First-principles data

| Crystal | Symmetry | System | Method | Average surface stress (f_xx + f_yy)/2 (positive in tension) [N/m] |
|---|---|---|---|---|
| Cs2PdH4 | P42/mnm | (101) surface, ending in Cs over 2 H | r2SCAN+rVV10 | 0.3 |
| Ti₃V₂O₉(1 1 -4) | C2/c | terminated by 2 O (out of Ti₂O₉) over Ti₂O₇ (out of Ti₂O₉) and Ti₂V₄ | r2SCAN+U | 0.4 |
| C15 HfW2 | Fd-3m | (111) surface, ending in half a plane of W over Hf | DFT (r2SCAN) | 1.7 |
| SmCu₂Ge₂(1 0 1) | I4/mmm | terminated by a half layer of Sm over Cu | DFT (r2SCAN) | 0.8 |
| Ge₂Te₃(10-11) | P-31m | terminated by Te over Ge | r2SCAN+rVV10 | 0.0 |
| Ti4TaC5 | I4/m | (110) surface, ending in TiC over TiC and TaC | DFT (r2SCAN) | 0.2 |
| Zr5FeSb3 | P63/mcm | (10-10) surface, ending in 2 Sb over 2 Zr | DFT (r2SCAN) | 2.4 |
| La₁₀S₁₉(1 0 1) | P4₂/n | terminated by S (out of LaS) over a half layer of S, La (out of LaS) and LaS | DFT (r2SCAN) | 0.5 |